First-principles data

r²SCAN run on B6Ca2Ni21 (100) surface (Fm-3m) (remark: on (100), with the saddle 1.60 eV below the gas) finished: barrier to splitting gaseous CO2 in r2SCAN = 0.00 eV
GGA-PBEsol run on Al4CeCo (Pmma) finished: largest atomic moment = 0.63 μB, magnetisation = 0.10 T, size of the spin polarisation at Fermi level = 68 %, lead of parallel spins over the best other order = 4 meV per magnetic atom
r²SCAN run on Co4Fe3Ge2 (11-20) surface (P-3m1) finished: surface energy = 2.0 J/m²
r²SCAN+rVV10 run on CuCd2BSe4 (I-4) finished: magnetic moment = 0.0 μB per atom
r²SCANh run on Mg24CdZn7S32 (P-43m) finished: formation energy = -1.5 eV per atom
r²SCAN+rVV10 run on Tb2Pt3Ge5 (Cmc21) finished: bulk modulus = 130 GPa
the study of adsorption in HSE06 (starting from r²SCAN+rVV10's structures) run on Al2MgN4Si (010) surface (Pmn21), slab: large finished: adsorption energy of CO by HSE06 = -0.86 eV
r²SCAN run on FeIr (P-6m2) finished: theoretical band gap = 0.0 eV